Calculated properties

ordered Rb0.5Na0.5O2 in P-1 | r2SCAN shifted to the HSE06 gap | calculated onset above band gap 0.01 eV | onset of direct absorption at 10 per μm 2.36 eV | direct absorption at 589 nm 0.00 per μm | efficiency of an ideal solar cell 0.5 μm thick by direct absorption 16.9 %
Br6 Cs1 K1 Pa1 in P-31c | r2SCAN+rVV10 | energy of formation -1.85 eV/atom